SCAN+rVV10 predicts that LaPtIrP<sub>2</sub> (I-4m2) has an energy of formation of -0.96 eV per atom.

DFT-r2SCAN gives ordered Ba<sub>0.5</sub>Sr<sub>0.5</sub>MoO<sub>4</sub> (Pm) an energy of formation of -2.69 eV per atom.